Calculated properties

We ran HSE06 on r2SCAN geometries on an O atom (bonded to 2 In, 1 Ga and 1 Zn at 2.01 to 2.19 Å) in amorphous InGaZnO4 quenched at 3 K/ps (defect-free, melt-quenched sample 4) (remark: such values missed their lab check; a learned potential made the glass) and found that its quadrupole coupling C_Q of ¹⁷O is 2.21 MHz.